Simulation summary

When the (100) surface of La3Ni7Cu2 (space group C2/m) (4.1 Å film) is calculated with r2SCAN, the surface energy is 1.3 J/m².
When a hafnium atom occupying a molybdenum lattice site in VMoO5 (space group P4/n, No. 85) (1 of 4 replaced) is calculated with r2SCAN, the density of states within about 0.4 eV of the Fermi level is 0.149 states/eV per atom, the spin polarisation near the Fermi level is 85.55 %, the net spin moment of the cell is 2 μB and the largest spin moment on one atom is 0.357 μB.
When HfTiCrSi2 (space group Cmmm, No. 65) is calculated with r2SCAN (remark: doubtful: the cell and its end members may not have kept one structure), the energy of mixing from Hf2CrSi2 and Ti2CrSi2 in the P4/mbm structure is 10.43 meV/atom.
When a neutral vacancy on the silver sublattice in Au2Ag (space group I4/mmm, No. 139) (supercell size: 27 atoms) is calculated with HSE06, the density of states within about 0.4 eV of the Fermi level is 0.221 states/eV per atom.
We ran LDA on the (100) surface of CaCu2Al2 (space group P4/nmm) (8.3 Å film) and found that its work function is 4.1 eV.
We ran HSE03 on a 2D form of ZrSSe (remark: doubtful) and found that its electron affinity is 5.0 eV.
We ran revTPSS on Pb4Sn4S2TeSe5 (space group Pm) (remark: doubtful: it includes the strain energy of another functional's geometry) and found that its energy of mixing from Pb2Sn2SSe3 and Pb2Sn2STe3 in the R-3m structure is 9.755 meV/atom.
We ran PBEsol on CrCo3 (space group Pm-3m) (remark: doubtful) and found that its density of states within about 0.4 eV of the Fermi level is 1.246 states/eV per atom.
When AlInGa6Te6S2 (space group Cm, No. 8) is calculated with r2SCAN+D3(BJ), the formation energy is -0.5 eV per atom.
We ran r2SCAN on a neutral vacancy on the rhodium sublattice in Mn2RhGa (space group F-43m, No. 216) (32-site supercell, all Δμ = 0 relative to the elemental phases) (remark: not the ground state; doubtful: it includes the strain energy of another functional's geometry) and found that its formation energy is 2.9 eV.
When a neutral vacancy on the bromine sublattice (1-fold site) in VS2N3Br2 (space group P-1, No. 2) (supercell size: 32 atoms) is calculated with PBEsol+DMFT, the largest lasting moment of a d shell in the paramagnet is 1.071 μB and the largest instantaneous moment of a d shell is 1.847 μB.
When MgWRh2 (space group P4/mmm, No. 123) is calculated with PBEsol, the elastic constant C13 is 129.7 GPa, the elastic constant C33 is 217.4 GPa, the elastic constant C44 is 122.9 GPa, the Poisson's ratio (Hill average) is 0.264, the longitudinal speed of sound in a polycrystal is 5.178 km/s and the transverse speed of sound in a polycrystal is 2.931 km/s.